Calculated properties

Formula	Symmetry	Case	Functional	Remark	Result	lab value
TiHf7C8	P4/mmm, #123	P at the C position (P_C) (site 1 of 4), 1 of 16 replaced	HISS	-	density of states N(E) averaged over approximately E_F ± 0.4 eV 0.095 states/eV per atom	-
FeMnTa2(110)	P4/mmm, #123	6.4 Å thin film	hybrid DFT (HSE06)	-	computed VBM–CBM gap 0.00 eV	-
Cu2Ni3Ru2(11-20)	R-3m, #166	3.9 Å thin film	DFT (PBEsol)	-	magnetic moment per atom 0.24 μ_B/atom	-
D019 SnNi3	-	Rh at the Ni position (Rh_Ni), 1 of 18 replaced	DFT (r2SCAN)	-	lattice parameter along the a axis 5.278 angstrom; c lattice constant 4.224 angstrom; doped-site bond distance d_avg, averaged over the 12 nearest neighbours 2.648 angstrom; per-atom volume change ΔV/V_0 1.396 %	-
Y4MgTe5	I4/m, #87	-	PET-OMat-S (machine-learned potential)	-	average volume per atom 29.0 Å³/atom	-
Sc10Sb3Te3	P-62m	Cl substituting for Te, 1 in 6	hybrid DFT (HSE06)	-	density of states N(E) averaged over approximately E_F ± 0.4 eV 0.614 states/eV per atom	-
barium metastannate(001)	C2/c, #15	11.0 Å thin film	DFT (PBEsol)	-	E_vac − E_VBM 4.66 eV	BaSnO3 (Pm-3m): ionisation energy 7.01 eV
NaMg2AlS4	I-42m	-	hybrid DFT (HSE06)	-	computed widest band gap in the vicinity of the Fermi level 4.460 eV; computed E_LUMO − E_HOMO 4.460 eV	-
InNi6V	P4/mmm, #123	-	HSE12s	doubtful: the average over energy may be far from the value at the Fermi level itself, and can even change the other way	density of states N(E) averaged over approximately E_F ± 0.4 eV 0.304 states/eV per atom	-
Bi3TeSe3	P2_1/m, #11	-	MACE-MPA-0 (machine-learned potential)	doubtful: it relaxed to a cell whose proportions differ from the given one's by over 8%	enthalpy of formation -0.31 eV per atom	-
Mg5Sb	Cmmm, #65	Li at the Mg position (Li_Mg) (site 2 of 3), 1 of 30 replaced	r2SCAN+rVV10	-	density of states N(E) averaged over approximately E_F ± 0.4 eV 0.362 states/eV per atom	-
calcite-type ytterbium orthoborate	-	Al at the B position (Al_B), 1 of 8 replaced	DFT (r2SCAN)	4f levels left out	computed widest band gap in the vicinity of the Fermi level 5.801 eV; computed E_LUMO − E_HOMO 5.801 eV	-
Pd4SrSi	Pmma, #51	Ba at the Sr position (Ba_Sr), 1 of 4 replaced	MS0	doubtful: it includes the strain energy of another functional's geometry	energy of substitution 0.38 eV	-
Au3Cu2Pd3	Amm2, #38	-	EAM (force field)	-	v_t (polycrystal) 1.652 km/s; Debye temperature from elastic constants 225.7 K	-
cubic cadmium(II) telluride	-	-	hybrid DFT (HSE06)	-	computed widest band gap in the vicinity of the Fermi level 1.575 eV; computed E_LUMO − E_HOMO 1.575 eV	band gap 1.44 eV (298 K)
Ag3Pd	P6_3/mmc, #194	-	hybrid DFT (HSE06)	-	density of states N(E) averaged over approximately E_F ± 0.4 eV 0.226 states/eV per atom	-